ordered In0.25Ga0.25Al0.5Sb0.75As0.25 (space group Cm) by r²SCAN -> ρ 4.882 g/cm3, mean distance to the closest neighbouring atom 2.571 angstrom, a 8.702 angstrom, lattice constant b 8.684 angstrom, unit cell dimension c 7.485 angstrom, interaxial angle β in the conventional cell 125.3 deg
AgIn3As2Te2 (space group P-4m2) by PET-OMAD-S (machine-learned potential) -> elastic modulus C44 25.34 GPa, VRH Poisson's ratio 0.326, longitudinal wave velocity of the polycrystalline aggregate 3.501 km/s, S-wave velocity of the polycrystalline material 1.777 km/s, Debye temperature from elastic constants 189.6 K
Si (space group Ia-3) by PBEsol -> lowest zone-center optical phonon frequency (negative if imaginary) 149.4 cm^-1
Pb6ZnTe7 (space group I4/mmm) by HSE06 -> ΔHf -0.41 eV/atom
Mn2CrSn (space group F-43m) by HSE03 (remark: without LO-TO splitting) -> highest phonon wavenumber at q = 0 (without LO–TO splitting) 195 cm^-1
D022 TaNi3 (space group I4/mmm), -3.6% biaxial strain parallel to (001), zero out-of-plane strain by HSE06 (remark: without LO-TO splitting) -> highest phonon wavenumber at q = 0 (without LO–TO splitting) 307 cm^-1
CS2 (space group Cmce) by LDA -> theoretical smallest direct gap 3.152 eV
ordered In0.5Ga0.5Bi (space group P3m1) by PET-MAD-S 1.6 (machine-learned potential) -> bulk modulus 38 GPa
KHBr2 (space group R-3m) by RPA@r2SCAN -> ΔHf -1.14 eV/atom
ZnGe (space group Cm) by r²SCAN -> ΔHf 0.23 eV/atom
ZnGaAlSeS2Te (space group P1) by r²SCAN -> atomic volume 24.3 Å3/atom
ordered Sr2.5Ca0.5MgAg2 (space group I4/mmm), keeping the BaSr5Mg2Ag4 lattice by LDA+U -> mean density of states in a window of roughly ±0.4 eV centred on EF 0.779 states/eV per atom